Simulation summary

According to r2SCAN, an O atom (bonded to 2 Ga and 1 Zn; 3.00 Å from the defect) at an O vacancy (charge +2; the missing O was bonded to 2 Ga and 3 Zn; nearest metals Zn at 2.1 Å, Ga at 2.2 Å, Zn at 2.4 Å, Zn at 2.4 Å and Ga at 2.8 Å) in InGaZnO4 (amorphous, low density, 5.53 g/cm³) (remark: not checked against measurements; a learned potential made the glass; includes a lasting rearrangement of the glass; without the cell's charged background, about 0.2 eV higher per unit of positive charge; with the core hole its sign may differ) has an initial-state O 1s core-level binding energy shift relative to the O average in the defect-free film of -0.10 eV and an O 1s binding energy shift without final-state effects, relative to the same atom in the absence of the defect of 0.11 eV.